{"formula": "Hg2SSe", "sg": "P-4m2, #115", "xc": "PET-MAD-S 1.6 (machine-learned potential)", "remark": "without LO-TO splitting", "top zone-centre optical mode [cm-1]": 217}
{"formula": "Na3BaLuSe4", "sg": "P-43m, #215", "case": "+0.5% uniaxial strain along [001]", "xc": "PET-MAD-S 1.6 (machine-learned potential)", "volume [Å^3/atom]": 33.0}
{"formula": "molybdenum trioxide", "case": "freestanding sheet, -1.5% biaxial strain in its plane", "xc": "GLLB-SC", "me* [mₑ]": 0.54}
{"formula": "selenium", "sg": "P3221, #154", "measured": "Se (grey (trigonal), P3121): band gap = 1.8 eV", "xc": "TASK", "calculated band-gap energy [eV]": 1.80}
{"formula": "Pd4ZnPb", "sg": "P-6m2, #187", "xc": "PET-OMat-S (machine-learned potential)", "compression modulus [GPa]": 126}
{"formula": "Ga2Se2Te", "case": "freestanding sheet", "xc": "DFT (PBE)", "Fermi-level density of states [states/eV per atom]": 0.274}
{"formula": "CdZn3S4", "sg": "P4mm, #99", "xc": "rev-vdW-DF2", "volume [Å^3/atom]": 21.1}
{"formula": "WMoAl10", "sg": "P312", "case": "at 16 GPa", "xc": "r2SCAN meta-GGA", "density of electronic states g(E) within roughly 0.4 eV on either side of the Fermi level [states/eV per atom]": 0.152}
{"formula": "SnSb", "sg": "P4/mmm", "xc": "RPBE", "density of electronic states g(E) within roughly 0.2 eV on either side of the Fermi level [states/eV per atom]": 0.577}
{"formula": "tungsten trioxide", "sg": "Cmcm, #63", "xc": "DFT (PBE)", "remark": "doubtful", "directionally averaged hole effective mass (harmonic mean) [mₑ]": 1.642}
{"formula": "Ti7NiSi8", "sg": "Cm", "case": "-0.8% biaxial strain in the (100) plane", "xc": "DFT (PBEsol)", "a-axis lattice constant [Å]": 9.886, "b [Å]": 7.174, "lattice constant c [Å]": 8.003, "volumetric mass density [g/cm3]": 4.540, "mean nearest-neighbour distance [Å]": 2.438, "smallest first-neighbour distance of silicon [Å]": 2.356}
{"formula": "MoSSe", "case": "freestanding sheet, +1% biaxial strain in its plane", "xc": "r2SCAN meta-GGA", "lowest optical phonon frequency at Γ (imaginary shown as negative) [cm-1]": 204.8}